Simulation summary

one NH3 molecule on free-standing graphene with a six-atom hole (one ring) whose 6 rim atoms each carry one H (in its physisorption well) was studied in r2SCAN+rVV10, where its distance of its centre of mass from the sheet's mid-plane equals 2.01 Å, its lateral distance of its centre of mass from the defect's centre equals 0.00 Å, its angle between the line from the molecule's N to the mean of its H and the normal that points away from the sheet equals 0 degrees, its Bader charge of the molecule equals 0.03 e, its shortest distance from the molecule's H to the sheet's H equals 2.50 Å and its shortest distance from the molecule's N to the sheet's H equals 2.63 Å.